DFT (r2SCAN) run on amorphous InGaZnO4, Zn atom (with a share of the trapped electrons; neighbours O at 1.94 and 2.13 Å; H at 1.86 Å; nearest metal Ga at 2.46 Å; 1.75 Å from the defect) at an O vacancy holding one H (charge -1; as H on metal; the missing O was bonded to 1 In, 2 Ga and 1 Zn; nearest metals Zn at 1.8 Å, Ga at 2.2 Å, Ga at 2.4 Å, In at 2.5 Å and Ga at 2.9 Å) (remark: such values missed their lab check; a learned potential made the glass; it may ionize in a larger cell; metals trap two of the electrons, and in HSE06 such forms are almost never as stable as charge +1; includes a lasting rearrangement of the glass; the sign means little, as η is near 1) finished: ⁶⁷Zn C_Q = -20.4 MHz, quadrupole asymmetry parameter η = 0.94